optB88-vdW//rev-vdW-DF2 gives the reaction Ti(N(CH3)2)2Cl2* → Ti(CH3NCH2)(N(CH3)2)Cl2* + H* on Al-terminated γ-TiAl(110) precovered with 5.8 C2H5 per nm² (1.37 nm² cell) (remark: the same calculation in rev-vdW-DF2 missed its lab check on clean surfaces' barriers; the surface itself rearranges; may include a further rebuilding of the surface) an energy barrier for the surface reaction from the adsorbed initial state of 2.02 eV and an apparent activation barrier, referenced to the gas-phase reactant of 1.21 eV.
HSE06 gives the Si-Hf pair (Si(Ge)–Hf(Ge)) in α-quartz GeO2 (charge +1, spin 1/2, about C1 symmetry, nucleus: Ge with 4 O at 1.73 to 1.76 Å, 3.48 Å from the atom with the most spin) (remark: HSE06, which gave the structure, may spread the hole too far; the isotropic part lacks core polarization) an a_iso(⁷³Ge) of 3.06 MHz and a uniaxial part (A∥ − A_iso)/2 of the Ge-73 hyperfine tensor of -0.10 MHz.